Calculated properties

Within PBEsol, Al vacancy in PtAl [P213] (remark: the same calculation in r2SCAN missed its lab check on diffusion in compounds) is found to have a migration barrier of 1.09 eV and an activation energy of diffusion, formation plus migration (stoichiometric crystal at 300 °C) of 2.91 eV.

Within r2SCAN, Cl hopping between interstitial positions in hexagonal GaN (path: the lowest for long-range travel, charge +1) (remark: not checked against measurements) is found to have a migration barrier of 1.02 eV.

a vacancy on the Si sublattice at the Si/Ti-terminated (001) facet of TiSi2 (C49) (bulk-truncated surface) was studied in PBEsol (remark: the same calculation in r2SCAN missed its lab check on pure metals' adatoms; this ideal face wouldn't be stable in equilibrium), where its migration barrier (along [100]) equals 1.03 eV, its activation energy of diffusion, formation plus migration (along [100], stoichiometric crystal at 300 °C) equals 2.01 eV, its migration barrier counted from the lowest metastable state on its path (along [100]) equals 0.78 eV, its migration barrier (across [100]) equals 2.31 eV and its activation energy of diffusion, formation plus migration (across [100], stoichiometric crystal at 300 °C) equals 3.29 eV.

Within RPBE, diffusion of the interstitial C along the Σ5 (210)[001] symmetric tilt grain boundary in L12 Al3Sc (remark: not checked against measurements) is found to have a migration barrier (along [001]) of 1.00 eV, a migration barrier (along [1-20]) of 1.16 eV, a migration barrier in the easiest direction minus the bulk's of -0.75 eV and a migration barrier in the easiest direction minus the bulk's, plus the segregation energy of -1.10 eV.

Within r2SCAN, the Nb adatom on Nb/Si-terminated C40 NbSi2(11-20) (ideal cut, lowest-energy termination) (remark: this method missed its lab check on pure metals' adatoms; a lower path may exist; uses lower magnetic states in which it wasn't relaxed; this ideal face wouldn't be stable in equilibrium) is found to have a migration barrier (across [001]) of 2.50 eV, an activation energy of diffusion, formation plus migration (across [001], stoichiometric crystal at 300 °C) of 3.74 eV and a migration barrier counted from the lowest metastable state on its path (across [001]) of 1.68 eV.

Ag migration by the interstitial mechanism in Ti2N [P42/mnm] was studied in PBEsol on r2SCAN geometries (remark: not checked against measurements), where its migration barrier (along [001]) equals 0.47 eV, its migration barrier (in all three dimensions) equals 2.55 eV and its solution energy at the highest saddle (against bulk Ag) equals 5.78 eV.

V_Ir in Ir [Fm-3m] was studied in r2SCAN (remark: this method missed its lab check on diffusion in compounds, but not in pure metals), where its migration barrier equals 2.68 eV and its activation energy of diffusion, formation plus migration equals 4.31 eV.

Within r2SCAN, diffusion of the W vacancy along the (211) twin boundary in C11b WSi2 (remark: not checked against measurements; may depend on the cell's width) is found to have a migration barrier (along [1-20]) of 3.85 eV, a migration barrier (along [21-5]) of 3.85 eV, a migration barrier in the easiest direction minus the bulk's of -2.55 eV and a migration barrier in the easiest direction minus the bulk's, plus the segregation energy of -3.09 eV.